DFT results

Ga$_2$ZnMgCa (I$\bar{4}$m2, tetragonal); r2SCAN; mean Bader charge (Ca) 1.39 e; mean Bader charge (Mg) 1.48 e; mean Bader charge (Zn) -0.43 e; mean Bader charge (Ga) -1.22 e
UH2Cl2 (R-3m); r2SCAN+rVV10; mean Bader charge (U) 2.16 e; mean Bader charge (H) -0.48 e; mean Bader charge (Cl) -0.60 e
Al$_4$Au$_3$Sr$_2$Sb (P$\bar{4}$m2, tetragonal); r2SCAN; mean Bader charge (Sr) 1.39 e; mean Bader charge (Au) -2.44 e; mean Bader charge (Al) 1.44 e; mean Bader charge (Sb) -1.20 e
Sn$_3$InSr$_4$ (Pmm2, orthorhombic); r2SCAN; mean Bader charge (Sr) 1.34 e; mean Bader charge (In) -1.20 e; mean Bader charge (Sn) -1.39 e